First-principles data

the reaction SiH4* → SiH3* + H* on Si-terminated PtSi(011) (axes b < a < c) precovered with 15.8 Si per nm², 1.58 nm² cell by r2SCAN+rVV10//rev-vdW-DF2 (remark: not checked against measurements; the surface itself rearranges; the layer rearranges into a lower form than its reference; an adsorbed state may be short-lived; the search may have missed a lower arrangement of the layer) -> ΔE_r (each adsorbed species calculated separately) -1.22 eV
single Cl adatom on one-layer MoTe₂ by HSE06+D3(BJ)//r2SCAN+rVV10 (remark: not checked against measurements) -> E_b of the adatom relative to the free atom (negative = bound) -1.380 eV
Ge(100)-(2×1), with one H on each dimer atom, etch step (*Ge)2(*GeH)GeH + F2(g) → (*Ge)2(*GeH)GeF + HF(g) (F2 replacing H), 1.28 nm² cell by HSE06-D3(BJ)//r2SCAN+rVV10 with a CCSD(T) cluster correction (remark: not checked against measurements) -> E(separated products) − E(separated reactants) -6.05 eV
bare A face of GaAs(111) reconstructed with 2×2 periodicity, reaction CCl4(g) → CCl3* + Cl* (dissociative adsorption; CCl3 goes to the As atom and Cl to the Ga atom) at two bonded surface atoms (bare Ga and bare As), surface cell area 1.66 nm² by r2SCAN+rVV10 -> C-As internuclear distance across the new bond in the optimized product structure 2.13 Å, Cl-Ga internuclear distance across the new bond in the optimized product structure 2.21 Å